DFT results

Crystal & Symmetry & Case & Theory & Result \\
\hline
Ni$_{2}$SbTe & P$\bar{6}$m2 & - & r2SCAN & permittivity at 633 nm (ε1) -7.4; permittivity at 633 nm (ε2) 15 \\
Bi6O5F8 & P1 & - & r²SCAN shifted to the HSE06 gap & refractive index at 589 nm (nearly perpendicular to the ac plane) 2.07; refractive index at 589 nm (at 22° from a) 2.14; refractive index at 589 nm (at 23° from c) 2.15 \\
Ba2RhO4 & I41/acd & - & r2SCAN & spin polarisation of current -99 % \\
Sc$_{2}$AuZn & P4/mmm & - & r2SCAN & unscreened plasma energy of free electrons 3.66 eV; least unscreened plasma energy over polarisations 2.88 eV; lowest plasmon 12.82 eV; plasmonic quality −ε1/ε2 at 633 nm 0.05; sunlight absorbed by an opaque piece 45 %; daylight through a 10 nm film 38 % \\
C$_{7}$H$_{9}$N & Fdd2 & - & r²SCAN+rVV10 & energy above hull 123 meV/atom; cohesive energy 4.77 eV/atom; density 1.17 g/cm³ \\
Au$_{4}$GaSn$_{5}$ & Immm & - & r2SCAN & permittivity at 633 nm (ε1) -20; permittivity at 633 nm (ε2) 20 \\
Ba$_{3}$Ir$_{2}$NbO$_{9}$ & P6$_{3}$/mmc & - & r2SCAN & electron density of states mass 5.4 m_e; effective density of conduction states at 300 K 3.1e+20 per cm³; distance to the next conduction band of its spin 0.00 eV; hole mass 2.4 m_e; hole density of states mass 2.6 m_e; effective density of valence states at 300 K 1.1e+20 per cm³ \\
L12 Pt3Zn & Pm-3m & - & r2SCAN & reflectance (450 nm) 62 %; reflectance (550 nm) 70 %; reflectance (633 nm) 62 %; reflectance (650 nm) 63 % \\
DyB2C2 & P4/mbm & - & r2SCAN & reflectance (450 nm) 21 %; reflectance (550 nm) 22 %; reflectance (633 nm) 46 %; reflectance (650 nm) 47 % \\
Mg$_{4}$Co$_{5}$Te$_{3}$O$_{18}$ & C2/c & - & r²SCAN+U & electrons per atom (filled shells, Co 3d) 7.2; band centre from the valence band top (filled shells, Co 3d) -2.50 eV; electrons per atom (filled shells, Te 5s) 0.7; band centre from the valence band top (filled shells, Te 5s) -10.20 eV; electrons per atom (filled shells, Te 5p) 1.2; band centre from the valence band top (filled shells, Te 5p) -6.26 eV \\
Ag$_{4}$GeTe$_{4}$ & Cmcm & - & r²SCAN+rVV10 & states at Fermi level with spin-orbit coupling 0.05 per eV per atom \\
Y$_{2}$NiAl$_{7}$ & I4$_{1}$md & - & r2SCAN & formation energy -0.46 eV/atom \\
YbTcRhSi$_{2}$ & I$\bar{4}$m2 & - & r2SCAN & states at the Fermi level per eV per atom of its element (Yb 5d) 0.31; states at the Fermi level per eV per atom of its element (Yb 4f) 3.37; states at the Fermi level per eV per atom of its element (Tc 4d) 0.68; states at the Fermi level per eV per atom of its element (Rh 4d) 0.26; states at the Fermi level per eV per atom of its element (Si 3p) 0.16 \\
Y$_{5}$SeS$_{4}$ & C2/m & - & r2SCAN & absorption of a small sphere in water (400 to 700 nm) 63 μm²/μm³; absorption of a small sphere in water (700 to 1350 nm) 3.1 μm²/μm³ \\
Ba$_{6}$Pd$_{5}$O$_{15}$ & C2 & - & r2SCAN & electron mass (at 12° from [10−1]) 2.5 m_e; electron mass (along b) 5.0 m_e; electron mass (at 9° from [101]) 8.1 m_e \\
La6Sb3TeSe2 & C2/m & 121Sb Mössbauer spectrum & r²SCAN+rVV10 & mean isomer shift against InSb 1.19 mm/s \\
La$_{2}$SnF$_{8}$ & C2/m & - & r2SCAN & mean electron effective mass 3.90 m_e \\
Li$_{2}$CrP$_{2}$O$_{7}$ & P2$_{1}$ & - & r²SCAN+U shifted to the HSE06 gap & refractive index at long wavelengths 1.56; electronic permittivity 2.42; refractive index at 589 nm 1.57; birefringence at long wavelengths 0.016; birefringence at 589 nm 0.017; Abbe number 72 \\
V$_{4}$O$_{5}$F$_{7}$ & P1 & - & r²SCAN+U & energy above hull 30 meV/atom; density 3.47 g/cm³ \\
KB$_{5}$O$_{7}$(OH)$_{2}$·H$_{2}$O & P2$_{1}$/c & - & HSE06 & theoretical least direct gap 8.16 eV; theoretical band gap with spin-orbit coupling 8.16 eV \\
Sr3PtZn & P21/m & - & r2SCAN & absorption of a small sphere in water (400 to 700 nm) 35 μm²/μm³; absorption of a small sphere in water (700 to 1350 nm) 9.8 μm²/μm³ \\
Ca3NiZn2 & Pnma & - & r2SCAN & formation energy -0.21 eV/atom \\
MgZr$_{2}$C & P6$_{3}$/mmc & - & r2SCAN & interband ε2 (0.5 eV) 31; interband ε2 (0.75 eV) 20; interband ε2 (1 eV) 23; interband ε2 (1.25 eV) 25; interband ε2 (1.5 eV) 16; interband ε2 (2 eV) 9.3 \\
WMnB & Pmma & - & r2SCAN & resistivity times mean free path along worst axis 27.5 ×10⁻¹⁶ Ω m² \\